Calculated properties

beta-Ga2O3 [C2/m, No. 12], +1.12% shear strain between [001] and [010]; PET-OMat-S (machine-learned potential); total energy per atom referenced to zero strain 0.192 meV/atom; σ_shear 0.481 GPa